Calculated properties

Calculations on a neutral S-on-Cd antisite defect (S_Cd) (site 4 of 5) in ordered CdS₀.₆Te₀.₄ (Cm) (30-atom cell, μi = μi(pure element)) with vdW-DF3-opt2 (remark: doubtful: it includes the strain energy of another functional's geometry) yield a ΔEf of 2.24 eV.
Calculations on the (010) surface of RbK2SnSb3 (Cm) (4.3 Å film) with HISS+SOC yield an E_vac − E_VBM of 3.31 eV.
Calculations on the (11-20) surface of MgCd3STe3 (R3m) (8.9 Å film) with HISS yield a calculated VBM–CBM gap of 2.77 eV.
Calculations on a Li-on-Ni substitution (Li_Ni) in CdNiC₂O₆ (R3̄) (substitution level 1/7) with r²SCAN+rVV10 yield a M_tot per cell of 11 Bohr magnetons and a largest local spin magnetic moment μ_spin of 1.646 Bohr magnetons.